tetragonal LuSi2NbO8 [I-4m2, tetragonal]
functional: r2SCAN
elastic stiffness coefficient c33: 493.6 GPa
elastic stiffness coefficient c44: 101.9 GPa
VRH Poisson's ratio: 0.295
polycrystalline longitudinal elastic wave velocity vl: 7.924 km/s
isotropic aggregate VS: 4.272 km/s
Debye temperature from elastic constants: 640.8 K

tetragonal CoIn2 [I4/mcm, tetragonal]
functional: r2SCAN
remark: doubtful
elastic stiffness coefficient c33: 232.5 GPa
elastic stiffness coefficient c44: 40.59 GPa
VRH Poisson's ratio: 0.276
polycrystalline longitudinal elastic wave velocity vl: 4.551 km/s
isotropic aggregate VS: 2.530 km/s
Debye temperature from elastic constants: 313.4 K

CaB2GeO6 [R-3]
functional: r2SCAN
elastic stiffness coefficient c33: 163.9 GPa
elastic stiffness coefficient c44: 54.61 GPa
VRH Poisson's ratio: 0.276
polycrystalline longitudinal elastic wave velocity vl: 8.001 km/s
isotropic aggregate VS: 4.452 km/s
Debye temperature from elastic constants: 683.9 K

tetragonal TaSiGe [P4/nmm, tetragonal]
functional: PBEsol
elastic stiffness coefficient c33: 339.6 GPa
elastic stiffness coefficient c44: 144.3 GPa
VRH Poisson's ratio: 0.225
polycrystalline longitudinal elastic wave velocity vl: 5.759 km/s
isotropic aggregate VS: 3.430 km/s
Debye temperature from elastic constants: 449.9 K

Y2ZrAs3 [I4/mmm]
functional: PBEsol
elastic stiffness coefficient c33: 245.0 GPa
elastic stiffness coefficient c44: 42.67 GPa
VRH Poisson's ratio: 0.236
polycrystalline longitudinal elastic wave velocity vl: 5.392 km/s
isotropic aggregate VS: 3.167 km/s
Debye temperature from elastic constants: 372.1 K

tetragonal Sc3MoRu4 [P4/mmm, tetragonal]
functional: HSE06
elastic stiffness coefficient c33: 317.1 GPa
elastic stiffness coefficient c44: 81.56 GPa
VRH Poisson's ratio: 0.283
polycrystalline longitudinal elastic wave velocity vl: 5.944 km/s
isotropic aggregate VS: 3.268 km/s
Debye temperature from elastic constants: 432.5 K

tetragonal BaRhGa [P4/nmm, tetragonal]
functional: HSE06
elastic stiffness coefficient c33: 12.14 GPa
elastic stiffness coefficient c44: 11.68 GPa
VRH Poisson's ratio: 0.181
polycrystalline longitudinal elastic wave velocity vl: 2.734 km/s
isotropic aggregate VS: 1.706 km/s
Debye temperature from elastic constants: 184.8 K

tetragonal HfTiSi [I4/mmm, tetragonal]
functional: PBEsol
elastic stiffness coefficient c33: 315.5 GPa
elastic stiffness coefficient c44: 97.27 GPa
VRH Poisson's ratio: 0.287

trigonal Bi2STeF2 [P3m1, trigonal]
functional: optPBE-vdW
elastic stiffness coefficient c33: 34.89 GPa
elastic stiffness coefficient c44: 6.61 GPa
VRH Poisson's ratio: 0.347

trigonal CsPbBiCl6 [P312, trigonal]
functional: LDA
remark: doubtful: it relaxed to a cell whose proportions differ from the given one's by over 8%
elastic stiffness coefficient c33: 8.76 GPa
elastic stiffness coefficient c44: 5.82 GPa
VRH Poisson's ratio: 0.402
polycrystalline longitudinal elastic wave velocity vl: 1.955 km/s
isotropic aggregate VS: 0.791 km/s
Debye temperature from elastic constants: 81.95 K

tetragonal Co2ZrGe2 [I4/mmm, tetragonal]
functional: PBEsol
elastic stiffness coefficient c33: 297.3 GPa
elastic stiffness coefficient c44: 91.08 GPa
VRH Poisson's ratio: 0.289
polycrystalline longitudinal elastic wave velocity vl: 5.971 km/s
isotropic aggregate VS: 3.251 km/s
Debye temperature from elastic constants: 446.1 K

InMg5 [P4/mmm]
functional: HSE06
elastic stiffness coefficient c33: 60.19 GPa
elastic stiffness coefficient c44: 21.30 GPa
VRH Poisson's ratio: 0.296
polycrystalline longitudinal elastic wave velocity vl: 4.665 km/s
isotropic aggregate VS: 2.512 km/s
Debye temperature from elastic constants: 293.0 K

tetragonal SnBiO2I [I4mm, tetragonal]
functional: rev-vdW-DF2
elastic stiffness coefficient c33: 33.49 GPa
elastic stiffness coefficient c44: 23.21 GPa
VRH Poisson's ratio: 0.242

trigonal SrCaNCl [P-3m1, trigonal]
functional: PBEsol
elastic stiffness coefficient c33: 109.8 GPa
elastic stiffness coefficient c44: 28.93 GPa
VRH Poisson's ratio: 0.251
polycrystalline longitudinal elastic wave velocity vl: 5.374 km/s
isotropic aggregate VS: 3.099 km/s
Debye temperature from elastic constants: 375.1 K

tetragonal Zr2PdCu3In2 [P-4m2, tetragonal]
functional: PBEsol
elastic stiffness coefficient c33: 172.3 GPa
elastic stiffness coefficient c44: 82.29 GPa
VRH Poisson's ratio: 0.342
polycrystalline longitudinal elastic wave velocity vl: 4.779 km/s
isotropic aggregate VS: 2.345 km/s
Debye temperature from elastic constants: 308.9 K

Y2CoPdC [P4/mmm]
functional: PBEsol
elastic stiffness coefficient c33: 377.2 GPa
elastic stiffness coefficient c44: 33.57 GPa
direction-averaged Drude plasma frequency: 4.581 eV
basal-plane Drude plasma energy ħω_p: 3.621 eV
ωp ∥ c: 6.061 eV
⟨ρλ⟩ (orientational average): 12.86 10⁻¹⁶ Ω m²